Computed values

compound & symmetry & system & functional & remark & result & expt. \\
\hline
tetragonal As1 Ca1 H1 Mn1 & No. 129 & neutral vacancy on the H sublattice (V$_\text{H}$), 32-atom simulation cell & GGA-PBEsol & - & density of states within about 0.4 eV of the Fermi energy 0.429 states/eV per atom; spin polarization P close to the Fermi level -15.97 %; net spin magnetic moment per cell 13.59 Bohr magnetons; largest atomic spin magnetic moment 2.136 Bohr magnetons & - \\
orthorhombic Pb4 Se5 Sn1(100) slab & No. 71 & t$_{film}$ = 4.3 Å & GGA-PBEsol & - & E$_{vac}$ − E$_{VBM}$ 4.73 eV & - \\
trigonal Au1 Bi1 Cu1 In1(11$\bar{2}$0) slab & No. 156 & t$_{film}$ = 6.5 Å & MS-PBEl & - & WF 4.33 eV & - \\
Y3Ag2Al & P-3m1 & - & TM & doubtful: it includes the strain energy of another functional's geometry & E$_{f}$ -0.32 eV per atom & - \\
trigonal Al5 Cd1 Co6 Si3 & No. 157 & intermediate pair & HSE & doubtful: it includes the strain energy of another functional's geometry & pair binding energy (negative = bound) -0.234 eV & - \\
orthorhombic perovskite LaGaO$_{3}$ & - & substitutional C impurity at the O site (C$_\text{O}$) (site 1 of 2), 1 out of 24 & r²SCAN & - & net spin magnetic moment per cell 2 Bohr magnetons & - \\
ζ-Nb$_{2}$O$_{5}$ & - & substitutional Ca impurity at the Nb site (Ca$_\text{Nb}$), 1 out of 8 & HSE & doubtful: the cell isn't fully relaxed & calculated maximum bandgap in the neighbourhood of the Fermi energy 2.162 eV; calculated electronic gap between occupied and empty levels 2.162 eV; net spin magnetic moment per cell 1 Bohr magnetons; largest atomic spin magnetic moment 1.062 Bohr magnetons & undoped Nb2O5 (phase not stated): band gap = 3.4 eV (approximate) \\
trigonal Ba3 Ni1 O9 Ru2 & No. 164 & substitutional Re impurity at the Ru site (Re$_\text{Ru}$), 1 out of 4 & GGA-PBEsol & not the ground state; doubtful: the moment doesn't fit the electron count, so bands are partly filled on this k-mesh & density of states within about 0.4 eV of the Fermi energy 0.418 states/eV per atom; spin polarization P close to the Fermi level -38.61 %; net spin magnetic moment per cell 10.74 Bohr magnetons; largest atomic spin magnetic moment 1.573 Bohr magnetons & - \\
triclinic As2 Ba6 Pt1 & No. 2 & substitutional Co impurity at the Pt site (Co$_\text{Pt}$), 1 out of 4 & vdW-DF2 & - & density of states within about 0.4 eV of the Fermi energy 0.750 states/eV per atom & - \\
MgLaCu2Ga2 & P-3m1 & - & BLYP & - & density of states within about 0.2 eV of the Fermi energy 0.606 states/eV per atom & - \\
IrRhCo2 & I-4m2 & - & GGA-PBEsol & - & density of states within about 0.4 eV of the Fermi energy 1.399 states/eV per atom; spin polarization P close to the Fermi level -9.93 %; largest atomic spin magnetic moment 1.107 Bohr magnetons & - \\
monoclinic Mg1 Pb1 S2(100) slab & No. 12 & t$_{film}$ = 14.0 Å & HSE & - & E$_{vac}$ − E$_{CBM}$ 2.82 eV & - \\
orthorhombic Ca6 Hf1 S3 Se5 & No. 42 & - & PET-OMAD-S (machine-learned potential) & - & polycrystalline transverse sound velocity 2.760 km s⁻¹; elastic Debye temperature θ$_{D}$ 310.5 K & - \\
tetragonal Ag2 Al9 Ti1 & No. 123 & neutral vacancy on the Ag sublattice (V$_\text{Ag}$), 48-atom simulation cell & r²SCAN & - & density of states within about 0.4 eV of the Fermi energy 0.388 states/eV per atom & - \\
L10 NiFe & No. 123 & - & r²SCAN & - & lattice parameter along the a axis 2.511 Å; c-axis lattice parameter 3.537 Å & a = 2.533, c = 3.582 Å (tetrataenite, X-ray diffraction) \\
orthorhombic As3 Ga7 P4 & No. 44 & - & HISS & - & calculated maximum bandgap in the neighbourhood of the Fermi energy 2.170 eV; calculated electronic gap between occupied and empty levels 2.170 eV & - \\
tetragonal Au1 C1 Ir1 Y2 & No. 123 & substitutional Ni impurity at the Au site (Ni$_\text{Au}$), 12.5% Ni doping & optB86b-vdW & - & density of states within about 0.4 eV of the Fermi energy 0.398 states/eV per atom & - \\
tetragonal Mg1 Ni2 Ta1 & No. 123 & - & GGA-PBEsol & - & density of states within about 0.4 eV of the Fermi energy 0.695 states/eV per atom & - \\
hexagonal C2 Sb1 Sc4 Te1(11$\bar{2}$0) slab & No. 187 & t$_{film}$ = 6.9 Å & TM & doubtful: it includes the strain energy of another functional's geometry & specific surface energy 1.41 J/m2 & - \\
monoclinic C1 F1 La1 N2 & No. 11 & - & HSE06+BSE & doubtful & binding energy E$_{b}$ of the lowest-energy direct exciton 0.578 eV; index of refraction n at a wavelength of 589 nm accounting for electron-hole attraction 2.159 & - \\
monoclinic Co1 Cu3 Sn6(001) slab & No. 14 & t$_{film}$ = 18.2 Å & GGA-PBEsol & - & density of states within about 0.2 eV of the Fermi energy 0.467 states/eV per atom & - \\
MnAg4Au4Cu2 & Cm & - & LDA & doubtful: it includes the strain energy of another functional's geometry & E$_{f}$ 0.06 eV per atom & - \\
tetragonal Ni8 P1 & No. 139 & - & r²SCAN & - & lattice parameter along the a axis 7.317 Å; c-axis lattice parameter 3.501 Å & - \\
tetragonal Hg1 S2 Zn1 & No. 115 & substitutional In impurity at the Hg site (In$_\text{Hg}$), 1 out of 8 & PET-OMat-S (machine-learned potential) & - & energy of substitution -0.77 eV & - \\